According to DD-PBE0 on HSE06 geometries, a Tc_Al center in sapphire (Al2O3) (charge +3, spin 1/2, about C1 symmetry, nucleus: Al with 6 O at 1.84 to 1.95 Å, 3.35 Å from the atom with the most spin) (remark: the isotropic part lacks core polarization) has an isotropic ²⁷Al HFCC of 7.64 MHz and a ²⁷Al dipolar hyperfine coupling b (A∥ = a_iso + 2b) of 1.50 MHz.
According to r2SCAN on HSE06 geometries, a nearest-neighbor B_Al–N_i pair in wurtzite AlN (P63mc, hexagonal) (charge +2, spin 1/2, about Cs symmetry, nucleus: Al with 4 N at 1.85 to 1.94 Å, 2.74 Å from the atom with the most spin, mean of 2 alike) (remark: the isotropic part lacks core polarization) has an isotropic ²⁷Al HFCC of 43.2 MHz and a ²⁷Al dipolar hyperfine coupling b (A∥ = a_iso + 2b) of 4.03 MHz.